{"formula": "Nb3Al2C", "sg": "#213", "xc": "MACE-MPA-0+D3(BJ) (machine-learned potential)", "formation energy from the elements [eV atom⁻¹]": -0.5}
{"formula": "Hf2FeIr2CoGa2", "sg": "#115", "xc": "SevenNet-0 (machine-learned potential)", "formation energy from the elements [eV atom⁻¹]": -0.6}
{"formula": "Y8CoAgAu", "sg": "Cm", "xc": "WC", "formation energy from the elements [eV atom⁻¹]": -0.3}
{"formula": "Ta2AuAl", "sg": "#123", "xc": "PBEsol", "formation energy from the elements [eV atom⁻¹]": -0.2}
{"formula": "Sr3LaRuZnO8", "sg": "#38", "xc": "r²SCAN", "formation energy from the elements [eV atom⁻¹]": -2.6}
{"formula": "ScHf4N4", "sg": "#87", "xc": "PET-OMat-S (machine-learned potential)", "formation energy from the elements [eV atom⁻¹]": -1.7}
{"formula": "IrRh2Ni2Al5", "sg": "#160", "xc": "LDA", "remark": "doubtful: it includes the strain energy of another functional's geometry", "formation energy from the elements [eV atom⁻¹]": -0.9}
{"formula": "ZnAl2SeTe3", "sg": "#1", "xc": "WC", "remark": "doubtful: it includes the strain energy of another functional's geometry", "formation energy from the elements [eV atom⁻¹]": -0.5}
{"formula": "CsLu2Br7", "sg": "#65", "xc": "PBEsol", "formation energy from the elements [eV atom⁻¹]": -2.0}
{"formula": "Y4Ag4Se3STe4", "sg": "#6", "xc": "HSE06", "formation energy from the elements [eV atom⁻¹]": -1.3}
{"formula": "Cs2GeCl5Br", "sg": "I4mm", "xc": "PBEsol", "formation energy from the elements [eV atom⁻¹]": -1.5}
{"formula": "LaY2IrO7", "sg": "#63", "xc": "SevenNet-0 (machine-learned potential)", "formation energy from the elements [eV atom⁻¹]": -2.7}
{"formula": "SnSi3C", "sg": "Imm2", "xc": "OFR2", "remark": "doubtful: it includes the strain energy of another functional's geometry", "formation energy from the elements [eV atom⁻¹]": 0.3}
{"formula": "SrTa4O11", "sg": "#182", "xc": "r2SCAN+D3(BJ)", "formation energy from the elements [eV atom⁻¹]": -3.2}
{"formula": "U2Co3Ge", "sg": "#194", "xc": "PBEsol", "formation energy from the elements [eV atom⁻¹]": -0.4}
{"formula": "V2NiCu", "sg": "P4/mmm", "xc": "PBEsol", "formation energy from the elements [eV atom⁻¹]": -0.1}